DFT results

NbVS₄ (Pm, #6) by r²SCAN+rVV10 → bulk modulus divided by modulus of rigidity 1.62, longitudinal sound velocity 4.71 km/s, transverse sound velocity 2.74 km/s, mean sound velocity vm 3.04 km/s, Debye temperature 341 K, κph,min 0.80 W/(m·K)